DFT results

F-43m GaP(110) on P-4m2 Si3Ge(112) [diamond structure (110)] was studied in r²SCAN+rVV10 (remark: not checked against measurements), where its valence band discontinuity ΔE_v (positive if higher in GaP) equals -0.60 eV and its conduction band discontinuity ΔE_c (positive if higher in GaP) equals 0.72 eV.
Within r²SCAN+rVV10, ThTe (110) [Pm3̄m] on a GaN (110) [F4̄3m] substrate (remark: this method failed a lab check: work of separation) is found to have a work of separation (WoS) of 1.92 J/m^2.
AuCu₃ on top of CdSe (0001) was studied in r2SCAN, where its interfacial energy equals 0.82 J/m^2.
CoSi (110) [P2₁3] on an AgGaS₂ (101) [I4̄2d] substrate was studied in r²SCAN+rVV10 (remark: this method failed a lab check: work of separation), where its work of separation (WoS) equals 1.32 J/m^2.
the crystalline Zr₃MoN₄/a-ZrO₂ interface, interfacial oxygen 4.5 nm⁻² was studied in r²SCAN with HSE06 band edges (remark: a learned potential made the glass; doubtful), where its Schottky barrier Φ_p equals 3.583 eV.
Within r²SCAN+rVV10, Pm-3m TiIr3(100) on P4/nmm SrTiN2(001) (remark: this method failed a lab check: work of separation) is found to have a work of separation (WoS) of 2.06 J/m^2.
the PbTiO₃–NaTa₀.₇₅Nb₀.₂₅O₃ heterointerface on PbTiO₃(001) was studied in a dielectric-dependent hybrid with spin–orbit coupling (remark: this method failed a lab check: barrier for electrons), where its conduction band discontinuity ΔE_c (positive if higher in NaTa₀.₇₅Nb₀.₂₅O₃) equals 0.178 eV.
Within r²SCAN+rVV10, P4/mmm NbIr(110) on P213 FeSi(100) (remark: this method failed a lab check: work of separation) is found to have a work of separation (WoS) of 4.91 J/m^2.